Simulation summary

rev-vdW-DF2 predicts that BN (boron nitride) (P63/mmc) (layered hexagonal form, shear on (10-10) in [-12-10], remaining stress components zero) has a shear component of the Cauchy stress at an imposed shear strain of 1.4% of 4.78 GPa.